At the r²SCAN with HSE06 band edges level, the point defect Li(Cd) in ordered Cd0.2Zn0.8Se (space group I-4m2, No. 119) (in the growth regime where the defect forms most readily) (remark: further charges may be stable) shows a formation energy (charge +1, Fermi level at VBM) of 1.23 eV, a formation energy (charge 0, Fermi level at VBM) of 0.81 eV and a formation energy (charge -1, Fermi level at VBM) of 0.97 eV.
At the r²SCAN+rVV10 with HSE06 band edges level, the point defect Nb(W) in WO(P2O7) (space group C2/m, No. 12) (remark: further charges may be stable) shows a N_unpaired (q = 0) of 1 and a N_unpaired (q = -1) of 0.00.